{"formula": "an O vacancy near the interface of amorphous Al2O3 on bixbyite In2O3(001)", "case": "0.1 Å into the amorphous Al2O3 from interface 1", "xc": "r²SCAN", "remark": "one site in one model; one charge is only metastable; a nearby site is lower; a lower state of another sort isn't counted; includes a wider rearrangement of the stack; a lower structure may be missing; the same calculation in HSE06 missed its lab check", "thermodynamic charge transition level ε(+2/+1) above the valence-band maximum of bixbyite In2O3 [eV]": 2.08, "thermodynamic charge transition level ε(+2/0) above the valence-band maximum of bixbyite In2O3 [eV]": 1.96}